Task: estimate the HSE result for a Pt-on-Ag substitution (site 1 of 3) in In3Ag5 (Cmmm) (1 in every 20 substituted) (remark: doubtful).
Answer: substitution energy -0.74 eV

Q: What does HSE give for Y8SiSe3S4 (R-3m)?
A: The DOS near E_F (about ±0.4 eV) is 0.309 states/eV per atom.

Task: estimate the HISS result for NiPt2Fe3(110) (P4/mmm) (film 11.2 angstroms in thickness).
Answer: net spin moment 1.93 μB per atom

Task: estimate the r²SCAN result for Pd2Ni (P-1).
Answer: DOS near E_F (about ±0.4 eV) 0.833 states/eV per atom, near-E_F spin polarization -55.97 % and max. atomic spin moment m_s 1.133 μ_B

Q: What does GGA-PBEsol give for GaPdSc (P-6m2) (remark: without LO-TO splitting)?
A: The top zone-centre optical mode is 233 1/cm.

Q: What does B3PW91 give for ZnCd5S2Se4 (P31m)?
A: The theoretical largest energy gap near the Fermi level is 2.239 eV and the theoretical occupied-unoccupied gap is 2.239 eV.

Task: estimate the DFT-LDA result for a neutral Fe vacancy (6-fold site) in MgCr3Fe2O8 (R3m) (28-atom cell).
Answer: DOS near E_F (about ±0.4 eV) 0.489 states/eV per atom, near-E_F spin polarization 43.15 %, net spin magnetization integrated over the cell 11.62 μ_B and max. atomic spin moment m_s 3.746 μ_B

Task: estimate the r2SCAN+SOC result for a N-on-C substitution (next to 3 Mo and 1 Ta) in MoTaSiC3 (P3m1) (1 in every 12 substituted).
Answer: substitution energy -1.53 eV

Task: estimate the r2SCAN+SOC result for a Bi-on-Si substitution (site 2 of 2) in Ir4ZrCaSi4 (P4/mmm) (1 in every 16 substituted).
Answer: substitution energy 3.23 eV

Q: What does HSE give for Ag3RbSe2(100) (C2/m) (film 15.0 angstroms in thickness)?
A: The electron affinity χ is 3.56 eV.

Task: estimate the GGA-PBEsol result for a Pd-on-Si substitution (site 3 of 3) in 6H-SiC (1 in every 24 substituted).
Answer: substitution energy 4.86 eV

Task: estimate the GGA-PBEsol result for a slab model of the (110) surface of AlRhFeHf (roughly 9 Å in thickness, outermost Al sites occupied by In).
Answer: net spin moment 0.16 μB per atom

Task: estimate the r²SCAN result for a Pb-on-Pd substitution (13-fold site) in Sn2Pd6Te (P-62m) (1 in every 18 substituted).
Answer: a 7.521 Å, cell length c 3.306 Å, avg. dopant–NN distance (13 neighbors) 3.113 Å and volumetric strain based on volume per atom 4.082 %

Task: estimate the HISS+SOC result for Cd2MgS2Te(11-20) (P3m1) (film 4.2 angstroms in thickness).
Answer: ionization energy 6.72 eV

Q: What does HSE give for In4Rb4Po3Te (Cm) (remark: doubtful: it includes the strain energy of another functional's geometry)?
A: The E_form is -0.68 eV per atom.

Q: What does BEEF-vdW give for PdPt8(110) (I4/mmm) (film 17.6 angstroms in thickness)?
A: The vacuum work function is 5.85 eV.

Task: estimate the HSE result for a neutral H interstitial in Ba2ScPbO6 (Fm-3m) (40-atom cell) (remark: doubtful: the average over energy may be far from the value at the Fermi level itself, and can even change the other way).
Answer: DOS near E_F (about ±0.4 eV) 0.603 states/eV per atom

Q: What does r²SCAN give for NiPt2 (I4/mmm)?
A: The cell volume per atom is 13.9 Å3/atom.

Q: What does HSEsol give for NiC2N2Se2 (C2/m)?
A: The max. atomic spin moment m_s is 1.508 μ_B.

Task: estimate the DFT-LDA result for Ga2VNb3C2(11-20) (P3m1) (film 7.7 angstroms in thickness) (remark: doubtful: it includes the strain energy of another functional's geometry).
Answer: γ_surf 2.93 J/m2

Q: What does LDA+SOC give for an Ag-on-Co substitution in C15 Co2Ti (1 in every 16 substituted)?
A: The DOS near E_F (about ±0.4 eV) is 1.441 states/eV per atom.

Task: estimate the GGA-PBEsol result for a Mn-on-Cu substitution in GaCuTi4N2 (P-6m2) (1 in every 4 substituted).
Answer: DOS near E_F (about ±0.4 eV) 0.592 states/eV per atom, near-E_F spin polarization -3.28 %, net spin magnetization integrated over the cell 2.61 μ_B and max. atomic spin moment m_s 2.663 μ_B

Q: What does r2SCAN+D3(BJ)-ATM give for V2PtTe6 (C2/m) (remark: doubtful: it includes the strain energy of another functional's geometry)?
A: The E_form is -0.43 eV per atom.

Task: estimate the r2SCAN+SOC result for a neutral Cu-site vacancy (site 2 of 2) in Cu4Pd5W (P4/mmm) (supercell of 40 atoms).
Answer: DOS near E_F (about ±0.4 eV) 0.718 states/eV per atom